First-principles data

r2SCAN with semicore states run on a-In–Ga–Zn–O with cation ratio In:Ga:Zn = 10:1:1, In atom (bonded to 6 O at 2.12 to 2.23 Å), non-defective cell, melt-quench realization 5 (remark: such values missed their lab check, which had only other elements; a learned potential made the glass) finished: ¹¹⁵In quadrupolar coupling constant C_Q = 121 MHz
LAK on r2SCAN geometries run on amorphous ternary oxide containing indium and gallium in a mole ratio of 2 to 1, In atom (bonded to 6 O at 2.10 to 2.45 Å), non-defective cell, melt-quench realization 7 (remark: such values missed their lab check, which had only other elements; a learned potential made the glass) finished: ¹¹⁵In quadrupolar coupling constant C_Q = 220 MHz
r2SCAN with semicore states run on amorphous ternary oxide containing indium and zinc in a mole ratio of 1 to 2, In atom (bonded to 5 O at 2.04 to 2.18 Å), non-defective cell, melt-quench realization 4 (remark: such values missed their lab check, which had only other elements; a learned potential made the glass) finished: ¹¹⁵In quadrupolar coupling constant C_Q = 131 MHz
HSE06 on r2SCAN geometries run on amorphous In-Ga-Zn oxide (In:Ga:Zn = 2:1:2), In atom (with a share of the trapped electrons; neighbours O at 2.15, 2.19, 2.20 and 2.57 Å; nearest metal In at 2.93 Å; 1.46 Å from the defect) at an O vacancy (charge 0; the missing O was bonded to 2 In and 1 Ga; nearest metals In at 1.5 Å, In at 2.0 Å, Ga at 2.1 Å, Ga at 3.2 Å and Zn at 3.4 Å) (remark: such values missed their lab check, which had only other elements; a learned potential made the glass; the sign means little, as η is near 1) finished: ¹¹⁵In quadrupolar coupling constant C_Q = -256 MHz, EFG asymmetry parameter η = 0.91